| Formula | Space group | Case | Theory | Remark | Result |
|---|---|---|---|---|---|
| dissociative electron capture by gaseous SnCl2(OH2) to form atomic chlorine and SnCl(OH2)⁻ (a loose cluster of fragments) | - | - | CCSD(T)//ωB97X-D3(BJ) | not checked against measurements | thermodynamic energy threshold E_thr at 0 K 2.75 eV |
| clean (-111)-oriented monoclinic HfO2 surface | - | surface Hf atom (bonded to 6 O, and to C of the adsorbate; 1.4 Å below the adsorbate-free surface's top heavy atom) beside intact adsorbed acetylacetone (enol), surface coverage 0.76 nm⁻² | r²SCAN+rVV10 | at best metastable, as a reacted form is lower | minimum Hf–O bond length 2.08 Å; Hf-O bond length (max) 2.15 Å; r(Hf_surf–C_ads) 2.72 Å |
| gaseous MoH(CO)4⁺ | - | singlet, cation of: tetracarbonylhydridomolybdenum | B2GP-PLYP-D3(BJ)//ωB97X-D3(BJ) | - | singlet–triplet electronic energy gap (E_T − E_S) 0.51 eV |
| NH2/NH-terminated amorphous Si3N4 (4.3 NH2/nm², 4.3 NH/nm²) | - | Mo(CO)6 adsorbed on a full inhibitor layer of butyltrihydroxysilane (bound by Si(nBu)(OH)3 + NH2* → SiC4H11O3* + NH3; 3.4 per nm²), less one molecule per cell,, supercell area of 1.16 nm² | transition-state theory on optB88-vdW//r²SCAN+rVV10 | not checked against measurements; one patch of a glass that a learned potential made; the reference layer relaxed to a lower form; the slab has a lower form; with estimated vibrations | Arrhenius E_des for intact molecular desorption at 250 °C 1.00 eV; lg(k_des/s⁻¹), molecular desorption, T = 150 °C 4.5; lg(k_des/s⁻¹), molecular desorption, T = 250 °C 6.8; lg(k_des/s⁻¹), molecular desorption, T = 350 °C 8.4 |
| a single Ni adatom on monolayer WSe2 | - | unreacted with the surface | r²SCAN+rVV10 | this method missed its lab check | adatom binding energy E_b, free-atom reference (positive = bound) 2.59 eV |
| NEt3 adsorbed on bare Ru(0001) | - | intact molecule, surface coverage 0.99 nm^-2 | r²SCAN+rVV10 | - | Bader charge on the adsorbate (net, positive for electron loss) 0.06 e; adsorbate-induced work function change -1.67 eV |
| fourth transition state in the aqueous cleavage of the Si-O bond of SiH-O at a corner of the cage Si4O6, whose other corners bear H (a cluster model of hydrogen silsesquioxane) by water (helped by H3PO4) | - | 3 further explicit waters, etchant at 1 mol/L, associative path; at this point: Si-O breaks and 3 H transfers | B3LYP-D4/C-PCM | - | Si–O distance to the leaving group 2.092 Å; modulus of the imaginary frequency ω_i 654 1/cm |
| transfer of NO from adsorbed Ni(NO) to the Ni(111) surface, leaving a Ni adatom | - | - | RPBE//rev-vdW-DF2 | this method puts whole depositions too far uphill; a ligand is bound by another atom than usual | reaction energy for separately adsorbed reactants and products -0.19 eV |
| gas-phase reaction Zn(iPr-amd)(C2H5) → ZnH(iPr-amd) + C2H4 | - | iPr-amd: N,N'-diisopropylacetamidinate | transition-state theory on PBE0-D3(BJ) with Lindemann falloff | the same calculation in ωB97M-V missed its lab check on main-group rates | log10 of the rate constant in s⁻¹ at 300 °C in 100 Pa of N2 -4.7 |
| bare Pt(111) | - | one impact of a neutral 14.3 eV Xe atom, incident at 45° from the normal, on a line that passes 1.40 Å from Pt at the top and 1.12 Å from Pt at the top, slab at 0 K, depths below the host's highest atom, negative above it | r²SCAN molecular dynamics | one trajectory, not a mean | slab kinetic energy at 313.9 fs 2.69 eV |
| a-In–Ga–Zn–O with cation ratio In:Ga:Zn = 3:2:1 | - | O atom (of a hydroxyl; neighbours Zn at 2.05 Å (which has 5 O), In at 2.16 Å (6 O), In at 2.63 Å (6 O); H at 0.975 Å; 0.97 Å from the defect) at interstitial H (charge +1; as a hydroxyl; nearest metals Zn at 2.4 Å, Ga at 2.5 Å, In at 2.6 Å, In at 2.9 Å and Ga at 3.0 Å) | LAK on r²SCAN geometries | such values missed their lab check; a learned potential made the glass | ¹⁷O quadrupolar coupling constant C_Q -5.96 MHz; quadrupolar asymmetry 0.67 |
| amorphous Ga2O3 | - | O atom (bonded to 3 Ga; 3.55 Å from the defect) (the higher in coupling of 2 such) at interstitial H (charge +1; as a hydroxyl; nearest metals Ga at 2.4 Å, Ga at 2.5 Å, Ga at 2.6 Å, Ga at 2.6 Å and Ga at 2.7 Å) | HSE06 on r²SCAN geometries | such values missed their lab check; a learned potential made the glass | ¹⁷O quadrupolar coupling constant C_Q 6.26 MHz |
| F adsorbed on clean NiAl(110), coverage 1.1 nm⁻² | - | cell area 0.92 nm² | r²SCAN+rVV10 | - | broken back-bond count per simulation cell 0.0 |
| anosovite-type tritantalum pentanitride | - | point defect Sb_{Ta}, 8f Wyckoff site, 6 N neighbours, mean distance 2.09 Å | DD-RSH-CAM | - | closest antimony–nitrogen distance, charge state 0 2.00 Å; displacement of Sb from the lattice site in charge state 0 0.05 Å |
| the reaction Zn(acac)* → Zn* + acac* on Co(0001) | - | acac: acetylacetonate | optB88-vdW//rev-vdW-DF2 | the same calculation in rev-vdW-DF2 missed its lab check; the saddle is mainly another motion than the bond's breaking | barrier height from the adsorbed reactant to the transition state 0.45 eV |
| Cu2 cluster adsorbed on clean MgO(100) | - | lowest in energy among the heaped or upright isomers | r²SCAN+rVV10 | - | min. d(Cu–Cu), intracluster 2.19 Å; nearest-neighbor distance to a surface O atom 1.89 Å; cluster charge by Bader (QTAIM) partitioning -0.17 e; sum of the Hirshfeld spin moments of the cluster atoms 0.0 μB; energy to detach the cluster from the support with its shape held frozen (positive if bound) 1.81 eV |
| Si(100)-(2×1), with one H on each dimer atom | - | reaction MoCl5 → MoCl4* + Cl* (opening one of the surface's Si-Si bonds), 1.18 nm² cell, gas at 10 Pa | transition-state theory on optB88-vdW//r²SCAN+rVV10 | r2SCAN+rVV10 missed its lab check on sticking probabilities; a lower path may exist; the product can fall back, so it assumes a further step that takes 1 s; with estimated vibrations | base-10 logarithm of the per-site net rate in s⁻¹ at 150 °C, assuming no competing reactions -5.8; base-10 logarithm of the per-site net rate in s⁻¹ at 250 °C, assuming no competing reactions -6.5; base-10 logarithm of the per-site net rate in s⁻¹ at 350 °C, assuming no competing reactions -7.6; base-10 logarithm of the per-site net rate in s⁻¹ at 450 °C, assuming no competing reactions -8.4 |
| hexagonal SnTa3S6 | P63/mcm, no. 193 | geometry optimized at the r²SCAN level | PBEsol | - | ballistic-limit conductance per cross-sectional area, current crossing the (0001) plane 0.0604 ×10¹⁵ S/m²; ballistic-limit conductance per cross-sectional area, current crossing the (10-10) plane 0.251 ×10¹⁵ S/m²; ballistic-limit conductance per cross-sectional area, current crossing the (11-20) plane 0.252 ×10¹⁵ S/m²; ballistic-limit conductance per cross-sectional area, current crossing the (10-11) plane 0.238 ×10¹⁵ S/m² |
| tetragonal elemental tantalum | P42/mnm, no. 136 | Co dissolved | optB86b-vdW on r²SCAN geometries | the same calculation in r2SCAN missed its lab check | equilibrium activation energy for diffusion by the interstitial mechanism, relative to its most stable site 2.65 eV |
| elementary step HCl* → Cl* + H* on O/Ir(111) (O precoverage 5.8 nm⁻²) | - | A = 1.03 nm² | optB88-vdW//rev-vdW-DF2 | the same calculation in rev-vdW-DF2 missed its lab check on clean surfaces' barriers; any barrier to entering the layer is left out | energy of the activated complex relative to the reactant in the gas phase -0.29 eV |
| 3R-moly disulfide | R3m, no. 160 | point defect P_{S}, Wyckoff 3a site, 3-fold coordinated by Mo, mean neighbour distance 2.40 Å | HSE06 | not checked against measurements | most positive thermodynamically stable charge state 0.00 e; minimum stable charge q_min -1 e |
| H2S adsorbed on a free monolayer of WS2 | - | coverage 0.72 per nm², intact | r²SCAN+rVV10 | - | nearest nonbonded approach of adsorbate S to surface S 3.48 Å; largest change in d(S–H) from the free to the adsorbed molecule 0.002 Å |
| complex of one oxygen vacancy and 2 hydrogen atoms near the a-HfO2/a-InGaZn4O7 interface | - | in the amorphous HfO2, 0.2 Å away from interface 1 | HSE06 | one site in one model | net spin magnetic moment in charge state +1 1 μB; peak single-atom spin from Hirshfeld population analysis, on H, in the +1 charge state 0.17 μB |
| Si0.75Ge0.25(110)/SiO2 heterostructure with the Si0.75Ge0.25 epitaxially strained to Si | - | Si dangling bond (backed by three O) (charge +1; 4.0 Å into the amorphous SiO2 from the interface; nearest its centre are Si at 0.0 Å, O at 1.6 Å and O at 1.6 Å) in a stack | PBEsol on HSE06 geometries | atoms' shifts narrowly missed their lab check; one small model of the interface; atoms move off their sites | defect-induced initial-state ΔE_B(Si 2p) for one atom at a distance of 0.0 Å from the defect center 2.05 eV; defect-induced initial-state O 1s binding-energy shift for one atom 1.6 Å from the defect center (3rd highest value among 3 site types at that distance) 0.93 eV; initial-state O 1s core-electron binding energy shift (ΔCEBE) induced by the defect on one atom lying 1.6 Å from its centre, the 2nd of 3 classes at that radius from highest to lowest value 1.04 eV; defect-induced O 1s core-level binding energy shift (initial-state approximation, single atom at 1.6 Å from the defect centre, highest-valued of 3 groups there) 1.10 eV; defect-induced initial-state ΔE_B(O 1s) for one atom at a distance of 1.8 Å from the defect center 3.13 eV; defect-induced initial-state ΔE_B(Si 2p) for one atom at a distance of 2.9 Å from the defect center 0.80 eV |
| reaction TiCpCl3* → TiCl3* + (Cp)* on Si-terminated C54-TiSi2(111) precovered with 8.8 Cl per nm² | - | A = 1.36 nm² | optB88-vdW//rev-vdW-DF2 | the same calculation in rev-vdW-DF2 missed its lab check on clean surfaces' barriers; the surface itself rearranges; counts from the reactant's rearranged layer; the top may be too high, as its layer is in a higher form than the reactant's; the search may have missed a lower arrangement of the layer; may include a further rebuilding of the surface; a lower path may have been missed; only an estimate, as no saddle converged | energy of the activated complex relative to the reactant in the gas phase 3.11 eV |
| amorphous ZrSi2 | - | melt-quenched, atoms at rest | PBEsol + Kubo-Greenwood | the same calculation in r2SCAN missed its lab check on glasses; such Si-rich glasses come out far too low; a learned potential made the glass | electrical resistivity in the T → 0 limit 156 micro-ohm cm |
| low-density a-InGaZnO4 (ρ = 4.75 g/cm³) | - | O atom (bonded to 1 Ga and 3 Zn; 2.98 Å from the defect) at an O vacancy (charge 0; the missing O was bonded to 1 In, 1 Ga and 1 Zn; nearest metals In at 1.5 Å, Zn at 1.7 Å, Ga at 2.7 Å, Zn at 2.9 Å and Zn at 3.5 Å) | r2SCAN | such values missed their lab check; a learned potential made the glass; includes a lasting rearrangement of the glass | ¹⁷O quadrupolar coupling constant C_Q 2.46 MHz; quadrupolar asymmetry 0.52 |
| clean (100) facet of TiN | - | ordered monolayer of the amine C12H27N (R-NH2 → RNH2*, R = dodecyl), 3.74 molecules/nm², 1 per cell | rev-vdW-DF2 | this kind of calculation missed its lab check; such changes were mostly too negative | work function difference (coated minus uncoated) -1.59 eV |
| cubic Laves phase Al2Y | - | - | HSE06 | not checked against measurements | S_F, summed over both spins 16.8 Å⁻²; average Fermi velocity 6.02 ×10⁵ m/s; density of states at the Fermi level 0.419 states/(eV atom) |
| hydroxylated monoclinic ZrO2(-111), with 2.3 terminal OH, 2.3 bridging OH and 2.3 H2O per nm² | - | reaction O-H* + HfCl4 → O-HfCl3* + HCl (first ligand exchange), 1.33 nm² cell | HSE06-D3(BJ)//r²SCAN+rVV10 | - | vacuum-referenced LUMO level of the slab after the step and desorption of any gaseous product -2.77 eV |
| a-SiOCN (11 at.% H, Si40O40N18C10H14 supercell) | - | one NO molecule | transition-state theory on r²SCAN on r²SCAN+rVV10 geometries | not checked against measurements; the glass is a bond-switching model; the search can miss sites where the gas takes an electron or reacts; may hold only below about 10^5 Pa; uncertain by an order of magnitude or more; a real film may be far more permeable; in some cells the top is approximate, as no saddle converged, or the gas only turns or shifts at the saddle | dilute-gas permeability at 25 °C (log10 of the value in mol/(m s Pa), median of 5 cells) -27.2 |
| bare (110) face of tungsten | - | reaction [C4H10N]* + MoCl5 → Cl* + [C4H10N]MoCl4 at a full inhibitor layer of butylamine (bound by BuNH2 → C4H10N* + ½ H2; 6.1 per nm²), supercell area 1.48 nm², p_gas = 10 Pa | transition-state theory on rev-vdW-DF2//r²SCAN+rVV10 | not checked against measurements; each molecule is taken to wait as the bound ion; from a constrained structure, not a true saddle; the adsorbed precursor is ionized, so this holds only at about one per cell; the top may be a constrained point on the way into the layer; with estimated vibrations | Arrhenius activation energy of the surface reaction starting from the adsorbed state at 400 °C 2.04 eV; decadic logarithm of the rate coefficient in s⁻¹ for reaction out of the adsorbed state at 400 °C -3.1 |